Simulation summary

formula  system  theory  remark  result
clean Mo(110)  reaction [C8H17S]* + MoO2Cl2 → Cl* + [C8H17S]MoO2Cl at a full inhibitor layer of 1-octanethiol (bound by OctSH → C8H17S* + ½ H2; 5.9 per nm²), less one molecule per cell,, 1.54 nm² supercell  r2SCAN+rVV10  not checked against measurements; the reference layer relaxed to a lower form; the top may be a constrained point on the way into the layer  TS energy relative to separated reactants -0.07 eV
bare W(110)  reaction Hf(NMe2)4 → Hf(NMe2)3* + NMe2* (Hf(NMe2)4 = tetrakis(dimethylamido)hafnium) at a full inhibitor layer of pinacolborane (bound by HBpin → BC6H12O2* + ½ H2; 2.7 per nm²), 1.48 nm² cell  r2SCAN+rVV10  not checked against measurements; from a constrained structure, not a true saddle; the inhibitors move aside, over an unknown barrier  TS energy relative to separated reactants 3.92 eV; energy barrier with respect to the adsorbed state 4.69 eV; transition-state destabilization by the inhibitor (positive if raised), inhibited minus uninhibited surface at their respective best sites 7.51 eV
amorphous SiO2 with 4.1 OH per nm²  reaction O-H* + Al(iBu)3 → O-Al(iBu)2* + isobutane (Al(iBu)3 = triisobutylaluminium) at a full inhibitor layer of (dimethylamino)trimethylsilane (bound by SiMe3(NMe2) + H* → SiC3H9* + C2H7N; 2.8 per nm²), less one molecule per cell,, 1.45 nm² cell  HSE06-D3(BJ)//r2SCAN+rVV10  not checked against measurements; one patch of a glass that a learned potential made; the slab has a lower form  TS energy relative to separated reactants -0.40 eV; energy barrier with respect to the adsorbed state 0.71 eV; transition-state destabilization by the inhibitor (positive if raised), inhibited minus uninhibited surface at their respective best sites 0.71 eV; ΔE_r for forming the adsorbed products from the non-interacting reactants -2.78 eV; reaction energy to the fully separated products, referenced to the separated reactants -2.37 eV
clean Ru(0001)  reaction Ru(tmm)(CO)3 → Ru(tmm)(CO)3* (between the inhibitors; Ru(tmm)(CO)3 = tricarbonyl(trimethylenemethane)ruthenium) at a full inhibitor layer of (dimethylamino)dimethyl(octyl)silane (bound by SiMe2(nOct)(NMe2) → SiC12H28N* + ½ H2; 1.9 per nm²), less one molecule per cell,, 1.57 nm² supercell  rev-vdW-DF2//r2SCAN+rVV10  not checked against measurements; the reference layer relaxed to a lower form; the top may be a constrained point on the way into the layer  TS energy relative to separated reactants -0.10 eV; energy barrier with respect to the adsorbed state 0.25 eV
amorphous HfO2 with 6.7 OH per nm²  reaction O-H* + HfCl4 → O-HfCl3* + HCl at a full inhibitor layer of trichloro(propyl)silane (bound by Si(nPr)Cl3 + H* → SiC3H7Cl2* + HCl; 2.5 per nm²), less one molecule per cell,, 1.19 nm² cell  HSE06-D3(BJ)//r2SCAN+rVV10  not checked against measurements; one patch of a glass that a learned potential made  TS energy relative to separated reactants -1.15 eV; energy barrier with respect to the adsorbed state 0.99 eV; transition-state destabilization by the inhibitor (positive if raised), inhibited minus uninhibited surface at their respective best sites 0.62 eV; ΔE_r for forming the adsorbed products from the non-interacting reactants -1.48 eV; reaction energy to the fully separated products, referenced to the separated reactants -1.16 eV
amorphous Si3N4 with 4.3 NH2 and 4.3 NH per nm², carrying the product of N-H* + MoCp2H2 → N-MoH2(C5H5)* + CpH  reaction MoH2(C5H5)* + H2 → MoH3(C5H5)* + H* (with that H on an atom that held the fragment), 1.16 nm² supercell  ωB97M-V//r2SCAN+rVV10  not checked against measurements; its edge-sharing tetrahedra may be unusually reactive; one patch of a glass that a learned potential made; the slab has a lower form  TS energy relative to separated reactants 0.64 eV; ΔE_r for forming the adsorbed products from the non-interacting reactants -0.16 eV
clean Cu(111)  reaction HfCp2Me2 → Hf(C5H5)2Me* + Me* (HfCp2Me2 = bis(cyclopentadienyl)dimethylhafnium) at a full inhibitor layer of butanethiol (bound by BuSH → C4H9S* + ½ H2; 6.1 per nm²), less one molecule per cell,, 1.48 nm² supercell  r2SCAN+rVV10  not checked against measurements; from a constrained structure, not a true saddle  TS energy relative to separated reactants 3.19 eV; energy barrier with respect to the adsorbed state 3.82 eV; transition-state destabilization by the inhibitor (positive if raised), inhibited minus uninhibited surface at their respective best sites 3.55 eV
pristine TiN(100)  reaction [C11H19O2]* + Ru(EtCp)2 → EtCp* + [C11H19O2]Ru(EtCp)* (Ru(EtCp)2 = bis(ethylcyclopentadienyl)ruthenium) at a full inhibitor layer of 2,2,6,6-tetramethyl-3,5-heptanedione (enol) (bound by Hthd → C11H19O2* + ½ H2; 1.7 per nm²), 1.78 nm² supercell  optB88-vdW//r2SCAN+rVV10  not checked against measurements; from a constrained structure, not a true saddle; its electronic state is in doubt  TS energy relative to separated reactants 5.40 eV; energy barrier with respect to the adsorbed state 6.30 eV
bare Co(0001)  reaction CoCp2 → Co(C5H5)* + C5H5* (CoCp2 = bis(cyclopentadienyl)cobalt) at a full inhibitor layer of aniline (bound by aniline → C6H6N* + ½ H2; 2.0 per nm²), less one molecule per cell,, 1.47 nm² cell  optB88-vdW//r2SCAN+rVV10  not checked against measurements; from a constrained structure, not a true saddle; the top may be a constrained point on the way into the layer  TS energy relative to separated reactants -0.44 eV; transition-state destabilization by the inhibitor (positive if raised), inhibited minus uninhibited surface at their respective best sites 0.40 eV
hydroxylated rutile SnO2 (110) slab with 4.7 terminal OH/nm² and 4.7 bridging OH/nm²  reaction O-[C3H9Si]* + HfCl4 → O-HfCl3* + [C3H9Si]Cl at a full inhibitor layer of (dimethylamino)trimethylsilane (bound by SiMe3(NMe2) + H* → SiC3H9* + C2H7N; 2.3 per nm²), 1.29 nm² supercell  optB88-vdW//r2SCAN+rVV10  not checked against measurements; sensitive to the slab's thickness; the top may be a constrained point on the way into the layer  TS energy relative to separated reactants 1.00 eV
amorphous WO3 with an OH density of 4.1 nm⁻², as a model of native W oxide  reaction O-H* + MoO2Cl2 → O-MoO2Cl* + HCl at a full inhibitor layer of 3-hexyne (bound by hexyne + H* → C6H11*; 2.7 per nm²), 1.46 nm² supercell  HSE06-D3(BJ)//r2SCAN+rVV10  not checked against measurements; from a constrained structure, not a true saddle; one patch of a glass that a learned potential made  TS energy relative to separated reactants 1.24 eV; energy barrier with respect to the adsorbed state 1.89 eV; transition-state destabilization by the inhibitor (positive if raised), inhibited minus uninhibited surface at their respective best sites 1.56 eV
bare cubic TaN(100), distorted  reaction MoO2(acac)2 → C10H13MoO6* + H* (by C-H scission, on the surface's metal atoms; MoO2(acac)2 = bis(acetylacetonato)dioxomolybdenum), 1.54 nm² cell  rev-vdW-DF2//r2SCAN+rVV10  r2SCAN+rVV10 missed its lab check on barriers; a structure isn't fully relaxed; crowded by its periodic images; its electronic state is in doubt; other bonds change too; the ideal slab's distortion is peculiar to this cell  TS energy relative to separated reactants -6.61 eV